Calculated properties

PBEsol on HSE06 geometries predicts that S on O's site next to W on Hf's site in monoclinic HfO2 in P21/c (charge 0, spin 1, on the O site with 3 Hf at a mean 2.08 Å, about C1 symmetry, nucleus: Hf with 7 O at 2.04 to 2.25 Å, 3.34 Å from the atom with the most spin) (remark: hardly checked against measurements for such a metal; the isotropic part lacks core polarization) has a Hf-177 isotropic HFCC of 11.0 MHz and a ¹⁷⁷Hf anisotropic hyperfine parameter b (A∥ = a + 2b) of -0.28 MHz. rev-vdW-DF2 predicts that the reaction CO* → C* + O* on Ni-terminated δ-Ni2Si(100) (axes b < a < c) precovered with 5.7 CO per nm² (1.05 nm² cell) has a C-O separation at the saddle point for the dissociating bond of 1.98 Å, a ν_imag of the transition state (magnitude, slab frozen) of 246 cm-1, a net Bader charge of the adsorbate at the transition state of -2.11 e and a ZPE correction to the forward barrier of -0.05 eV. r²SCAN predicts that intergranular nickel diffusion along the Σ3(112)[1-10] symmetrical tilt boundary in fcc aluminum (remark: this method missed its lab check; may depend on the cell's width) has a Q along [11-1] (formation + migration) of 1.59 eV, an activation energy in the easiest direction minus the bulk value of -0.81 eV and a Qgb,min − Q_bulk + E_seg of -1.44 eV. r²SCAN+rVV10 gives the reaction O-H* + (O)2Zr(NEtMe)2* → (O)3Zr(NEtMe)* + HNEtMe (later ligand exchange; following O-H* + Zr(NEtMe)4 → O-Zr(NEtMe)3* + HNEtMe and then O-H* + O-Zr(NEtMe)3* → (O)2Zr(NEtMe)2* + HNEtMe; the grafted Zr is bonded to two O of the surface) on non-crystalline SiO2 bearing 4.1 surface OH groups per nm² (cell area 1.45 nm²) (remark: may be largely strain; one patch of a glass that a learned potential made) a zero-point correction to the reaction energy to the separated products of 0.03 eV. HISS predicts that an Al vacancy in the interfacial region of pseudomorphic Al0.5Ga0.5N on GaN(0001) (1.6 Å deep on the Al0.5Ga0.5N side of interface 1 with Ga-polar (0001) GaN, 4 N neighbours) (remark: one site in one model; a metastable level in HSE06; the defect moves or rebonds away from this site; the same calculation in HSE06 missed its lab check) has a defect transition level (+3/+2) above EV of GaN of 1.37 eV. r²SCAN+rVV10 predicts that the etch step *TaOCl + *Cl → TaOCl2(g) (the Ta is an adatom, and takes Cl from the terrace) on Ta(110) whose terrace holds 4.9 Cl atoms per nm² (1.23 nm² supercell) (remark: not checked against measurements) has a surface reaction energy before product desorption of 0.44 eV. LAK on r²SCAN geometries gives a Zn atom (bonded to 5 O; 3.90 Å from the defect) at an O vacancy holding two H (charge 0; as two H on metals; the missing O was bonded to 3 In and 1 Zn; nearest metals In at 2.0 Å, Zn at 2.3 Å, In at 2.5 Å, In at 2.5 Å and Zn at 2.6 Å) in amorphous phase of In-Ga-Zn-O with 2:1:3 cation stoichiometry (remark: such values missed their lab check; a learned potential made the glass) a ⁶⁷Zn NQCC (C_Q) of -7.1 MHz. HSE06 (partly with r²SCAN force constants) + T-matrix and Boltzmann transport predicts that rhodium at a substitutional site in Si (silicon) (charge 0, 1 unpaired e⁻, defect conc. 1E20/cm³) (remark: the same calculation in r2SCAN missed its lab check; leaves out scattering by the defect's spin or reorientation; rough, as its electronic state depends on the k-points) has an average defect scattering rate of 1 THz phonons from mass contrast alone of 0.21 ns⁻¹, an average defect scattering rate of 1.5 THz phonons from mass contrast alone of 1.4 ns⁻¹, an average defect scattering rate of 2 THz phonons from mass contrast alone of 6.9 ns⁻¹, an average defect scattering rate of 3 THz phonons from mass contrast alone of 210 ns⁻¹, an average defect scattering rate of 4 THz phonons from mass contrast alone of 92 ns⁻¹ and an average defect scattering rate of 6 THz phonons from mass contrast alone of 55 ns⁻¹. BEEF-vdW on rescaled rev-vdW-DF2 geometries gives atomic hydrogen occupying a subsurface interstice of the stepped Ru(10-15) facet (weakest-bound H at 9.9 atoms/nm² (10/cell), most stable subsurface site at depth ≤ 2.15 Å, others still adsorbed) (remark: the same calculation in rev-vdW-DF2 missed its lab check on pure metals) an E_rel with respect to H_ads of 0.74 eV. GGA-PBEsol gives a 2-atom Pd cluster on Ag(111) (lowest form found, unreacted with the surface) (remark: the same calculation in r2SCAN+rVV10 missed its lab check) a binding energy per atom relative to isolated adatoms (positive = bound) of 0.23 eV, an E_(N−1) + E1 − EN (adsorbed clusters and isolated adatom) of 0.47 eV, an energy per atom relative to the bulk metal of 1.24 eV and an average energy per atom needed to remove all atoms of the cluster from the surface to vacuum as free atoms of 3.21 eV. r²SCAN+rVV10//rev-vdW-DF2 predicts that the reaction Ni(acac)2* → Ni(CH3C(O)CHC(CH2)O)(acac)* + H* on Ni/Si-terminated NiSi(111) precovered with 5.2 Cl per nm² (1.54 nm² cell, acac: acetylacetonate) (remark: the same calculation in rev-vdW-DF2 missed its lab check on clean surfaces' barriers; the layer rearranges into a higher form than its reference, and a lower one may exist; the search may have missed a lower arrangement of the layer) has a forward activation barrier from the adsorbed reactant of 1.40 eV. r²SCAN with HSE06 band edges gives substitutional silver on the yttrium site in Y3Al5O12 garnet (remark: such peaks were too low in GaN) a peak emission energy Eem for electron capture at charge -1 (if radiative) of 2.07 eV. RPBE gives F diffusion along the coincidence interface of Rh(111) with Ti-terminated TiN(111) (matched at 16:13 surface cells, rotated by 13.9°, TiN strained by -0.4% and -0.4%) (remark: the same calculation in r2SCAN missed its lab check; an idealized interface) a relative stability of substitutional F (energy above the lowest-energy F state there) of 0.01 eV, a ΔE(F_Rh–V_Rh) vs. the lowest-energy F configuration there of 0.61 eV and an energy difference between interstitial F and the most stable state of F there of 0.00 eV. RPBE//r²SCAN+rVV10 predicts that the reaction 1/2 O2(g) → O(surface) on Ge(111) with a full H monolayer, one per outermost Ge, plus 0.8 adsorbed O per nm² (1.25 nm² supercell) (remark: r2SCAN+rVV10 missed its lab check on metals) has a mean energy of reaction for building up this coverage from zero of -2.27 eV. HSE06 on r²SCAN geometries gives a Ga atom (bonded to 4 O; 3.15 Å from the defect) at interstitial H (charge +1; as a hydroxyl; nearest metals Ga at 2.4 Å, Ga at 2.5 Å, Ga at 2.6 Å, In at 2.8 Å and Ga at 2.8 Å) in amorphous In-Ga mixed oxide with a molar In-to-Ga ratio of 1:5 (remark: such values missed their lab check; a learned potential made the glass) a nuclear quadrupole coupling constant C_Q of ⁷¹Ga of -20.5 MHz. DFT-LDA predicts that 5-ML MoSe2 with AbA/BcB/AbA/CaC/AbA interlayer registry (anion positions in capital letters, lowest atomic plane first) (remark: not checked against measurements) has a lattice const. (fixed to the 1L value) of 3.244 Å, an electrostatic potential step Δφ across the slab (vacuum above minus below) of -1.9 mV and a 2D sheet polarization normal to the plane (positive toward the top) of -0.017 pC/m. LAK on r²SCAN geometries predicts that a Ga atom (bonded to 4 O; 2.82 Å from the defect) at interstitial H (charge -1; as H on metal; nearest metals Ga at 1.6 Å, Ga at 2.5 Å, Zn at 2.7 Å, Ga at 2.8 Å and Zn at 3.0 Å) in amorphous Ga-Zn mixed oxide with a molar Ga-to-Zn ratio of 1:1 (remark: such values missed their lab check; a learned potential made the glass; usually not the lowest form at this charge; includes a lasting rearrangement of the glass) has a nuclear quadrupole coupling constant C_Q of ⁷¹Ga of -35.4 MHz. B3LYP-D4/C-PCM gives the intermediate in the aqueous cleavage of the Ti-N bond of Ti(OH)3-NHTi(OH)3 (a cluster model of the oxidised surface of a nitride of Ti) by NH2OH (by its O) (3 further explicit waters, etchant at 1 mol/L, a path on which the metal first binds the new group; at this point: with the bond whole and a new group other than water on the metal) a Ti–N(leaving group) distance of 2.092 Å. r²SCAN gives substitutional hafnium on the silicon site in NbSi2 (niobium disilicide) in P6222 (remark: not checked against measurements) a solution energy of Hf relative to bulk Hf and bulk Si of 1.64 eV. optB88-vdW//rev-vdW-DF2 predicts that the reaction Rh(acac)(cod)* + H* → Rh(cod)* + Hacac* on Rh(111) precovered with 5.1 H per nm² (1.57 nm² cell, Hacac: acetylacetone (enol), acac: acetylacetonate, cod: 1,5-cyclooctadiene) (remark: the same calculation in rev-vdW-DF2 missed its lab check on clean surfaces' barriers; a lower path, on which other bonds change too, may exist) has a transition-state energy relative to the separately adsorbed reactants of 1.26 eV. binary-encounter-Bethe (BEB) theory on G0W0 levels//ωB97X-D3(BJ) gives gaseous BH(CO) (name: carbonylhydridoboron) (remark: not checked against measurements) an electron ionization (EI) cross-section peak energy of 80 eV. r²SCAN+rVV10 predicts that the band of the O-C stretch of CH3 bonded to O (one mode per cell) at the reacting site before the step OMe* → O* + CH3* (earlier: OMe is adsorbed alone) on bare (110)-oriented Mo (1.1 nm² surface cell) (remark: such values missed their lab check in r2SCAN+rVV10) has a band position (harmonic approximation) of 1005 cm-1 and a vibrational wavenumber in the harmonic approximation with hydrogen exchanged for deuterium of 992 cm-1. r²SCAN gives an O vacancy capturing one H in amorphous In-Sn-O (In:Sn = 9:1) (EF = EC, 8 sampled sites capable of trapping electrons) (remark: a learned potential made the glass; not checked against measurements) a fraction of sites with stable charge state +1 of 100 %. r²SCAN+rVV10 predicts that zinc blende AlN with Ga on 4.17% of the cation sites and Lu on 4.17% of the cation sites (stress-free, one quasi-random Al44Ga2Lu2N48 cell) has an effective coordination number of Al of 4.0, a mean bond distance of Al to its bonded neighbours of 1.895 Å, an effective coordination number of Lu of 4.0, a mean bond distance of Lu to its bonded neighbours of 2.126 Å, an effective coordination number of Ga of 4.0 and a mean bond distance of Ga to its bonded neighbours of 1.950 Å. PBEsol ΔSCF on r²SCAN+rVV10 geometries gives a surface Co atom (bonded to 9 Co, and to O of the adsorbate; 0.1 Å above the adsorbate-free surface's top heavy atom) beside intact adsorbed H2O on bare Co(0001) (coverage 1.19 per nm²) (remark: its calibration, in a metal, may not carry over; about the mean of a spin-split line) a Co 2p3/2 core-level binding energy (CLBE, Fermi-level reference, aligned to one measured peak) of 778.20 eV. r²SCAN predicts that one extra Ge atom in organosilicate glass (SiCOH) with a 1:1 methyl:Si ratio (lowest-energy site per supercell, averaged over supercells) (remark: not checked against measurements; the glass is a bond-switching model) has a (2+/0) defect level above the top of the valence band of 1.51 eV. HSE gives a Si dangling bond (backed by two Si and one Ge, a model of the Pb1 centre) with added S near the interface of SiO2 on Si0.75Ge0.25(001) strained to Si (1.0 Å into the Si0.75Ge0.25 from interface 1) (remark: one site in one model; shallow levels aren't counted; a lower structure may be missing; the passivant also bonds to other atoms; its rebonding leaves an atom further out short of a bond; its depth differs with its charge) a most stable defect charge state with the Fermi energy at the valence-band maximum of Si0.75Ge0.25 of 1 e and a stable charge state for the Fermi level at the Si0.75Ge0.25 conduction band minimum of -1 e. HISS gives an N vacancy near the interface of SiO2 on the polar faces of GaN (3.9 Å into the GaN from interface 1, the Ga face, (0001), of GaN against SiO2) (remark: one site in one model; a metastable level in HSE06; the same calculation in HSE06 missed its lab check) a defect transition level (+3/+2) above EV of GaN of 0.94 eV and a defect transition level (+2/+1) above EV of GaN of 0.86 eV. PBEsol on r²SCAN geometries gives solute Os atoms in ZrSi2 (zirconium disilicide) in Cmcm (element-rich limits at μi = μi(pure element) or where a vacancy formation energy reaches zero, other compounds neglected) (remark: the same calculation in r2SCAN missed its lab check; this route is in doubt) a Zr-rich equilibrium activation enthalpy of diffusion via V_Zr, with its most stable site as the zero of energy of 10.63 eV and an activation energy for Zr-vacancy-mediated diffusion at equilibrium under Si-rich conditions, referenced to the most stable site of 6.07 eV. rev-vdW-DF2 predicts that the reaction Hf(NH2)Br4* → Hf(NH2)Br3* + Br* on Hf/N-terminated HfN(100) (remark: this method puts whole depositions too far uphill) has a ΔrE for separately adsorbed species of -0.61 eV. r²SCAN predicts that Hf0.5Zr0.5O2 in space group Pca2₁ (No. 29) (uniform switching through the tetragonal structure, (011) film, ε_biax = +2%, one quasirandom Hf16Zr16O64 cell) (remark: not checked against measurements; the tetragonal structure is distorted) has a spontaneous polarisation along c, taken as half the switched charge of 45.3 μC cm⁻². G0W0@ωB97X-D3(BJ)//ωB97X-D3(BJ) predicts that gaseous VO2Cl (name: chlorodioxovanadium) (remark: not checked against measurements) has a binding energy of occupied level 1, counted from the highest, with levels of like energy grouped of 11.8 eV, a binding energy of occupied level 2, counted from the highest, with levels of like energy grouped of 12.4 eV, a binding energy of occupied level 3, counted from the highest, with levels of like energy grouped of 12.4 eV, a binding energy of occupied level 4, counted from the highest, with levels of like energy grouped of 12.9 eV, a binding energy of occupied level 5, counted from the highest, with levels of like energy grouped of 13.6 eV and a binding energy of occupied level 6, counted from the highest, with levels of like energy grouped of 14.0 eV.